When a substitutional In atom in cubic Rh [Fm-3m, #225] is calculated with PBEsol + defect scattering theory, the dilute-limit defect resistivity per at.% is 3.22 μΩ cm per at.%. When the reaction SiH3* + H* → SiH2* + H2(g) (elimination from an adsorbed fragment; the group's H leaves with the other site's H) at neighbouring atoms of two dimers in one row (Ge-SiH3 and Ge-H) on otherwise H-covered Ge(001)-2×1 (2.56 nm² cell) is calculated with r²SCAN+rVV10 (remark: not checked against measurements; the path's product lies well above the lowest), the E_rxn to fully separated products is 2.14 eV, the surface reaction energy excluding product desorption is 2.09 eV and the product desorption energy is 0.05 eV. When Ni(MeCp)2 adsorbed on hydroxylated α-Al2O3(0001), with 15.3 bridging OH per nm² (coverage 0.73 per nm², intact) is calculated with r²SCAN+rVV10 (remark: not checked against measurements), the energy of adsorption, negative when adsorption is favorable is -0.80 eV. We ran DFT-PBEsol on polar orthorhombic (Pca2_1) Hf0.5Zr0.5O2, Gd on 6.25% of cation sites, Si on 3.12% of cation sites, compensating O vacancies on 1.56% of O sites (stress-free, one quasi-random Zr15Hf14Gd2SiO63 cell) (remark: not checked against measurements) and found that its lattice parameter a is 5.251 Å, its b is 5.056 Å and its c-axis lattice constant is 5.083 Å. We ran scalar-relativistic MP2 on an isolated K⁰–Br⁰ atom pair (lowest electronic state found, relative to the separate atoms) (remark: not checked against measurements) and found that its E_int at R = 1.5 Å is 20.94 eV, its E_int at R = 1.6 Å is 14.11 eV, its E_int at R = 1.8 Å is 5.425 eV, its E_int at R = 2 Å is 0.548 eV, its E_int at R = 2.2 Å is -2.047 eV and its E_int at R = 2.4 Å is -3.320 eV. We ran r²SCAN + T-matrix and Boltzmann transport on substitutional B on the C site in 3C-SiC (charge -1, no free-carrier scattering, 1e20 defects/cm³, 300 K, relaxation-time approximation) (remark: this method missed its lab check on dopants that give free carriers; the defect's scattering is probably a little low; the change in the bonds probably reaches beyond the atoms calculated) and found that its phonon frequency at 50% cumulative lattice thermal conductivity is 4.9 THz and its MFP below which phonons contribute 50% of the lattice thermal conductivity is 660 nm. When a vacancy of In beside a vacancy of Se in free-standing monolayer InSe is calculated with r²SCAN+rVV10 (remark: such values missed their lab check), the (2+/+) level relative to the valence band maximum is -0.79 eV, the (2+/+) level's depth below the conduction band minimum is 2.86 eV, the absolute (+2/+1) transition level (vacuum level = 0) is -7.06 eV, the (+/0) level relative to the valence band maximum is 0.80 eV, the (+/0) level's depth below the conduction band minimum is 1.28 eV and the absolute (+1/0) transition level (vacuum level = 0) is -5.47 eV. When an O atom (bonded to 2 In, 1 Ga and 1 Zn at 1.90 to 2.20 Å) in amorphous 3:2:1 indium-gallium-zinc oxide (defect-free, quenched sample 2) is calculated with r²SCAN with semicore states (remark: such values missed their lab check; a learned potential made the glass), the oxygen-17 quadrupolar coupling C_Q is 1.51 MHz. When W solute atom at the [001] symmetric tilt Σ5 (310) grain boundary in face-centred cubic Ir (substituting for Ir 2.9 Å from the boundary plane, one solute atom per 0.94 nm²) is calculated with DFT-r2SCAN (remark: this method missed its lab check), the E_seg relative to a substitutional site in bulk Ir (negative if bound) is 0.10 eV. We ran r²SCAN+rVV10 on 5-atom Ru nucleus on a Mo(110) substrate (unreacted with the surface) (remark: this method missed its lab check) and found that its energy of the heaped or upright form less the flat-lying form is 1.95 eV. When MoO2Cl2 adsorbed on a full inhibitor layer of acetylacetone (enol) (bound by Hacac → C5H7O2* + ½ H2; 2.5 per nm²), less one molecule per cell, on Ru(0001) (clean surface) (1.57 nm² cell) is calculated with r²SCAN+rVV10, the nearest-neighbor distance from the molecule's O to surface Ru is 2.12 Å, the nearest-neighbor distance from the molecule's Mo to surface Ru is 2.61 Å, the z(Mo, precursor) − z(top heavy atom, undisturbed layer) is -0.5 Å and the net Bader charge of the adsorbed molecule is -1.02 e. We ran optB88-vdW//r²SCAN+rVV10 on the reaction MoOF4 → MoF4* + O* at a full inhibitor layer of acetic acid (bound by AcOH → C2H3O2* + ½ H2; 7.4 per nm²) on W(110) (clean surface) (1.48 nm² cell) (remark: not checked against measurements; from a constrained structure, not a true saddle; the inhibitors move aside, over an unknown barrier) and found that its ETS − E(separated reactants) is 1.36 eV and its inhibitor-induced shift in transition-state energy (inhibited minus uninhibited surface, each at its best site) is 5.00 eV. When the aqueous cleavage of the P-O bond of PO(OH)2-OSi(OH)3 (a cluster model of phosphosilicate glass) by F⁻ (3 further explicit waters, etchant at 1 mol/L, associative path) is calculated with ωB97M-V/SMD//B3LYP-D4 (remark: this method missed its lab check), the Gibbs free energy barrier at 25 °C (largest rise from the reactants or any preceding minimum) is 109.0 kJ mol⁻¹, the lg(k/s⁻¹) per bond from Eyring theory at 25 °C and c(etchant) = 1 mol/L is -6.3 and the decimal logarithm of the second-order Eyring rate coefficient per bond in dm³ mol⁻¹ s⁻¹ at 25 °C and infinite dilution is -0.6. We ran rev-vdW-DF2 on c-[CH2CH2CH2CH2CH] adsorbed on TaSi2(10-12) with Si termination (remark: this method missed its lab check) and found that its formation energy w.r.t. CH4(g) + H2(g) is 3.16 eV. When diffusion of interstitial Al in trigonal V2N [P-31m, #162] is calculated with DFT-r2SCAN, the QB(Al, TS) from Bader charge analysis is 1.16 e, the local magnetic moment on Al in the transition state is 0.0 μ_B, the saddle-point relaxation volume is 13.0 Å3, the nearest aluminum-nitrogen distance at the transition state is 1.96 Å and the nearest aluminum-vanadium distance at the transition state is 2.24 Å. When the gas-phase dissociation Et2S2⁺ → CH3CH2S⁺ (rearranged) + CH3CH2S (parent molecule: diethyl disulfide) is calculated with ωB97M-V//ωB97X-D3(BJ) (remark: not checked against measurements), the reaction energy for dissociation at 0 K is 2.08 eV. When Ge on Zr's site next to N on O's site in monoclinic ZrO2 [P21/c] (charge +3, at a 3-fold site of O, C1 symmetry) is calculated with DFT-r2SCAN, the average N–O bond length over 2 bonds to the defect N is 1.423 Å and the total spin moment m_spin is 0 μ_B. When the gas-phase abstraction Ru(chd)(CO)3 + Cl → Ru(cyclo[CH2CHCHCHCHCH])(CO)3 + HCl (chd: 1,3-cyclohexadiene) is calculated with ωB97X-D3(BJ), the reaction entropy ΔSr (298 K, 1 bar) is 43.3 J/(mol K) and the ZPE contribution to the enthalpy of reaction is -19.4 kJ mol⁻¹. When an In atom (bonded to 6 O; 2.72 Å from the defect) at interstitial H (charge +1; as a hydroxyl; nearest metals Zn at 2.5 Å, In at 2.7 Å, Ga at 2.8 Å, Ga at 3.0 Å and In at 3.1 Å) in amorphous In-Ga-Zn oxide (In:Ga:Zn = 3:1:2) is calculated with HSE06 on r²SCAN geometries (remark: such values missed their lab check, which had only other elements; a learned potential made the glass; the structure isn't a minimum in HSE06), the nuclear quadrupole interaction constant C_Q(¹¹⁵In) is 166 MHz. We ran HSE06 on r²SCAN geometries on a Ga atom (neighbours O at 1.86, 1.87, 1.97 and 2.01 Å; H at 1.69 Å; nearest metal Ga at 2.94 Å; 1.69 Å from the defect) at an O vacancy holding one H (charge 0; as H on metal; the missing O was bonded to 3 Ga; nearest metals Ga at 1.6 Å, Ga at 2.0 Å, Ga at 2.1 Å, Ga at 3.3 Å and Ga at 3.4 Å) in amorphous Ga2O3 (remark: not checked against measurements; a learned potential made the glass; this method's Ga and In couplings were 30 to 70% too small in two measured radicals; the isotropic part lacks core polarization; this form is never the stable one in HSE06) and found that its ⁶⁹Ga Fermi-contact hyperfine constant is 750 MHz, its smallest-magnitude principal component of the ⁶⁹Ga HFC tensor is 719 MHz, its intermediate-magnitude principal value of the ⁶⁹Ga hyperfine tensor is 721 MHz and its ⁶⁹Ga HFC tensor principal value of greatest magnitude is 808 MHz. When 5-atom W nucleus on a substrate-free MoS2 monolayer with one S vacancy for every 16 top S sites (lowest form found, unreacted with the surface) is calculated with r²SCAN+rVV10 (remark: this method missed its lab check; each separated part has a vacancy of its own; rests on an intact structure that is metastable against reacting with the surface), the Eb = [n E_adatom/slab − E_cluster/slab − (n − 1) E_slab]/n is 0.78 eV, the adatom detachment energy (one atom, final state an isolated adatom) is 1.60 eV and the reaction energy for dissociation into adsorbed fragments of 3 and 2 atoms is 2.45 eV. When one Ne atom in organosilicate glass (SiCOH) with one methyl group to each Si (modelled as Si22C22O33H66) (at one cell's lowest site, centred 2.48 Å from the nearest atom of the undisturbed glass, closest contact Ne to H 2.69 Å) is calculated with r²SCAN+rVV10 (remark: not checked against measurements; the glass is a bond-switching model), the E_sol (vs. free gas, < 0 if bound) is -0.12 eV and the change in zero-point energy on dissolution is 0.01 eV. We ran DFT-r2SCAN on a Zn atom (bonded to 4 O; to 5 O without the defect; 3.92 Å from the defect) at interstitial H (charge -1; as a hydroxyl; nearest metals In at 2.5 Å, In at 2.8 Å, In at 2.8 Å, In at 3.1 Å and In at 3.4 Å) in indium zinc oxide (amorphous, 2 In per 1 Zn) (remark: such values missed their lab check; a learned potential made the glass; metals trap two of the electrons, and in HSE06 such forms are almost never as stable as charge +1; includes a lasting rearrangement of the glass) and found that its ⁶⁷Zn quadrupolar coupling constant C_Q is 26.2 MHz and its η (EFG) is 0.48. When an isolated Cl⁰–Mn⁰ atom pair (lowest electronic state found, relative to the separate atoms) is calculated with scalar-relativistic CCSD(T) (remark: not checked against measurements; less sure, as one determinant describes the pair poorly), the E_int at R = 1.5 Å is 5.462 eV and the E_int at R = 1.6 Å is 2.321 eV.